Calculated properties

| Crystal | Space group | Case | Functional | Remark | Result |
|---|---|---|---|---|---|
| gas-phase dissociation Cr(acac)2⁺ → Cr(acac) + acac⁺ (rearranged) | - | acac: acetylacetonato | ωB97M-V//ωB97X-D3(BJ) | not checked against measurements | dissociation energy at 0 K 7.07 eV |
| gas-phase ion-pair formation e⁻ + c-C5F8 → C5F7⁺ (SMILES F[C]1C(F)=C(F)C(F)(F)C1(F)F) + F⁻ + e⁻ | - | parent molecule: octafluorocyclopentene | PBE0-D3(BJ)//ωB97X-D3(BJ) | not checked against measurements | thermochemical threshold energy at 0 K 9.73 eV |
| Mn at the Σ7 (321)[-111] symmetric tilt grain boundary in fcc Rh | - | substituting for Rh, 1.23 solute atoms per nm² | DFT (LDA) | - | magnetic moment of the Mn solute 2.90 μB |
| isolated neutral C–Hf atom pair | - | lowest electronic state found, head-on collision, vs. center-of-mass energy | scalar-relativistic r2SCAN | not checked against measurements; lacks spin-orbit coupling, which matters here | distance of closest approach (at 1 eV) 1.375 Å; distance of closest approach (at 3 eV) 1.327 Å; distance of closest approach (at 10 eV) 1.210 Å; distance of closest approach (at 30 eV) 1.045 Å; distance of closest approach (at 100 eV) 0.832 Å |
| TiCpCl adsorbed on Si-terminated C49-TiSi2(021) (axes a < c < b) | - | - | r2SCAN+rVV10//rev-vdW-DF2 | the same calculation in rev-vdW-DF2 missed its lab check; the surface itself rearranges | formation energy (against Ti(s), CH4(g), HCl(g) and H2(g)) 2.01 eV |
| methyl-functionalized amorphous SiO<sub>2</sub> (model of SiOCH) with 2.8 Si-CH<sub>3</sub>/nm² and 1.4 OH/nm² | - | reaction O-H* + Ru(cymene)(chd) → O-Ru(chd)(cymene·H)* (Ru(cymene)(chd) = (1,3-cyclohexadiene)(p-cymene)ruthenium) at a full inhibitor layer of bis(dimethylamino)dimethylsilane (bound by SiMe2(NMe2)2 + H* → SiC4H12N* + C2H7N; 0.7 per nm²), cell footprint 1.45 nm² | rev-vdW-DF2//r2SCAN+rVV10 | not checked against measurements; an unconfirmed saddle; one patch of a glass that a learned potential made; the slab may have a lower form | transition-state energy (relative to the separated reactants) 1.11 eV; activation barrier (from the adsorbed state) 1.87 eV; shift of the transition-state energy by the inhibitor (inhibited less uninhibited surface, each at its best site) 0.34 eV |
| F⁻-induced rupture of the Si–Si bond in the model silicon cluster SiH<sub>2</sub>(SiH<sub>3</sub>)-SiH<sub>3</sub> in water with NH<sub>4</sub>⁺ present | - | microsolvated by 3 additional H2O, c(preassociated etchant) = 1 mol/L, associative path | DLPNO-CCSD(T)/CBS//B3LYP-D4 plus ωB97M-V/SMD solvation | this method missed its lab check | Gibbs energy of the reactant complex relative to the separated reactants (25 °C) 32.8 kJ/mol; Gibbs energy of the first transition state relative to the separated reactants (Si-F forms, 25 °C) 72.9 kJ/mol; Gibbs energy of the first intermediate relative to the separated reactants (adduct, 25 °C) 66.6 kJ/mol; Gibbs energy of the second intermediate relative to the separated reactants (with the bond broken and a new group on the center, 25 °C) 110.5 kJ/mol; Gibbs energy of the third transition state relative to the separated reactants (Si-O forms and 2 H transfers, 25 °C) 123.6 kJ/mol; Gibbs energy of the product complex relative to the separated reactants (25 °C) -10.4 kJ/mol |
| Au1 Ge1 Sc1 | P6<sub>3</sub>mc | r2SCAN-optimized geometry | r2SCAN with spin–orbit coupling + Boltzmann transport with a constant relaxation time | the same calculation in r2SCAN missed its lab check on Hall coefficients for a constant mean free path; its Fermi surface is small, so slight doping could change this greatly; a component's sign depends on the scattering that is assumed | ordinary weak-field Hall coefficient at 295 K (negative if electron-like) (field along a) 202 ×10⁻¹⁰ m³/C; ordinary weak-field Hall coefficient at 295 K (negative if electron-like) (field along c) 320 ×10⁻¹⁰ m³/C; ordinary weak-field Hall coefficient at 295 K (negative if electron-like) (averaged over directions) 241 ×10⁻¹⁰ m³/C |